RPBE//r2SCAN+rVV10 run on bare r-TiO2(110) (r = rutile), reaction Ti* + iPrOH(g) → Ti(OiPr)* + H* (on O) at a top Ti atom (originally bonded to 5 O), 1.15 nm^2 surface supercell (remark: not checked against measurements; sensitive to the slab's thickness) finished: ligand-uptake reaction energy = -0.57 eV
PW6B95-D3(BJ)//ωB97X-D3(BJ) run on protolytic elimination of HBr from SiBr4 + (CH3)3CNH2 to form SiBr3NHC(CH3)3 in the gas phase finished: molar reaction enthalpy Δ_rH at T = 298 K = 4.2 kJ mol⁻¹
r2SCAN + one-dimensional multiphonon theory with HSE06 coupling run on β-Si3N4 (space group P63/m), Mg on Si's site next to Si on N's site, on the N site with 3 Si neighbours at a mean 1.73 Å, net spin 1 μB at charge +2 and 0 μB at charge +1, in a metastable form at charge +2 (remark: depends on where the coupling is taken; such values missed their lab check badly, and real capture can be far faster) finished: hole capture cross-section σ_p at room temperature via direct multiphonon emission, defect charge q = +1 before capture = 5.1e-19 cm²
r2SCAN+rVV10 run on hydroxylated monoclinic (-111) ZrO2 with surface densities of 2.3 × 10¹⁴ cm⁻² terminal OH, 2.3 × 10¹⁴ cm⁻² bridging OH and 2.3 × 10¹⁴ cm⁻² H2O, surface O atom (bonded to H and Zr, and to In of the adsorbate; accepting an H bond from O; 0.3 Å below the adsorbate-free surface's top heavy atom) beside the adsorbed product of the step O-H* + InMe3 → O-InMe2* + CH4, coverage = 0.75/nm2 (remark: the product may have lower forms) finished: d(O–H) = 0.97 angstrom, d(O–Zr) = 2.19 angstrom, O–In bond length to the adsorbate = 2.21 angstrom, hydrogen-bond distance to the H of the donor O–H group = 2.01 angstrom
r²SCAN run on a-GaZnO (Ga:Zn = 1:5), O atom (bonded to 4 Zn at 1.96 to 2.12 Å), quenched sample no. 4, free of defects (remark: such values missed their lab check; a learned potential made the glass) finished: NQCC C_Q for ¹⁷O = 3.49 MHz, asymmetry parameter η of the electric field gradient tensor = 0.27
r2SCAN+rVV10 with HSE06 band edges run on rock-salt PbSe, Ti at an interstitial site, at the chemical-potential limit giving the lowest formation energy, Δμ(Ti) = -1.45 eV (elemental reference) (remark: a lower state may be missing; not checked against measurements) finished: defect formation energy of the +4 charge state for E_F at the valence band edge = -0.22 eV, defect formation energy of the +3 charge state for E_F at the valence band edge = 0.32 eV, defect formation energy of the +2 charge state for E_F at the valence band edge = 1.03 eV, formation energy (E_F = E_g/2) = 1.22 eV
transition-state theory on RPBE with r2SCAN+rVV10's prefactor run on Co/Mo(211) (single adatom) (remark: the same calculation in r2SCAN+rVV10 missed its lab check on barriers; functionals disagree on its spin; the prefactor is assumed, and may be tenfold off) finished: adatom-surface atom exchange rate per path at 25 °C = 4.3e-11 s⁻¹, adatom-surface atom exchange rate per path at 100 °C = 1.6e-06 s⁻¹, adatom-surface atom exchange rate per path at 250 °C = 0.25 s⁻¹, adatom-surface atom exchange rate per path at 400 °C = 190 s⁻¹
r2SCAN on r2SCAN+rVV10 geometries run on C-type (bixbyite) In2O3(111) without adsorbates, Cl atom (bonded to 2 In of the surface) of reacted SiHCl3 (split into Cl2HSi (on O) and Cl (on In)), coverage = 0.56/nm2 (remark: other products may be lower) finished: atoms-in-molecules (AIM) charge on Cl in the ground state = -0.67 e, QTAIM charge of Cl in the presence of the core hole, including the hole's charge = 0.03 e, ΔN_Bader of the adsorbate (core-hole state minus ground state, overestimates charge transfer) = 0.28